First-principles data

When cubic intermetallic LiYPdPb (F-43m, cubic) is calculated with BEEF-vdW, the ΔH_f is -0.6 eV atom⁻¹.
We ran GAM on cubic RbPN2 (Fd-3m, cubic) and found that its ΔH_f is -0.3 eV atom⁻¹.
When Ag2MgSiO4 (I-42m) is calculated with r²SCAN, the ΔH_f is -1.9 eV atom⁻¹.
We ran r²SCAN on orthorhombic intermetallic Zr7NbPd2 (Amm2, orthorhombic) and found that its ΔH_f is -0.2 eV atom⁻¹.
When ScIn5N6 (P-4m2) is calculated with PET-OMat-S (machine-learned potential), the ΔH_f is -0.2 eV atom⁻¹.
When orthorhombic silver iron lead sulfide (Ag2FePbS4) (Fmm2, orthorhombic) is calculated with rev-vdW-DF2 (remark: doubtful: it includes the strain energy of another functional's geometry), the ΔH_f is -0.3 eV atom⁻¹.
When Au5ZnAl2 (Cmmm) is calculated with LDA (remark: doubtful: it includes the strain energy of another functional's geometry), the ΔH_f is -0.3 eV atom⁻¹.
When orthorhombic lanthanum copper carbide (LaCuC2) (Cmcm, orthorhombic) is calculated with rMS-RPBEl (remark: doubtful: it includes the strain energy of another functional's geometry), the ΔH_f is 0.0 eV atom⁻¹.